With DFT (r2SCAN), we obtain for the (0001) surface of ZnSn(BO3)2 in R-3 a surface energy of 0.92 J/m2.

Calculations on the (10-11) surface of Sc2Fe3Al in P63/mmc with DFT (r2SCAN) yield a surface energy of 1.96 J/m2.

Calculations on a (102)-oriented surface of Mg2SnSiN4 in I-42m, #121 with DFT (r2SCAN) yield a surface energy of 1.91 J/m2.

Calculations on a (01-1)-oriented surface of Ca4ZrN4 in P-1, #2 with r2SCAN+rVV10 yield a surface energy of 1.19 J/m2.

Calculations on a (110)-oriented surface of Ti3Se4 in Cmm2, #35 with DFT (r2SCAN) (remark: perhaps lowered by a distortion) yield a surface energy of 0.56 J/m2.

Calculations on a (210)-oriented surface of NaTl2ScF6 in Fm-3m, #225 with DFT (r2SCAN) yield a surface energy of 0.39 J/m2.

With DFT (r2SCAN), we obtain for a (011)-oriented surface of MnFe4Ga in P-1, #2 a surface energy of 2.17 J/m2.

Calculations on the (001) surface of La2Cu6P5 in I4/mmm with DFT (r2SCAN) yield a surface energy of 1.01 J/m2.

With DFT (r2SCAN), we obtain for a (10-1)-oriented surface of Cu2Al6O5(BO3)4 in Cm, #8 a surface energy of 0.94 J/m2.

With DFT (r2SCAN), we obtain for the (001) surface of Ag2TeS3 in Cc (remark: may be polar) a surface energy of 0.29 J/m2.

Calculations on a (110)-oriented surface of trinickel boride in Pnma, #62 (treated as non-magnetic) with DFT (r2SCAN) yield a surface energy of 2.57 J/m2.

Calculations on a (105)-oriented surface of Mn2Rh in I4/mmm, #139 with DFT (r2SCAN) yield a surface energy of 1.97 J/m2.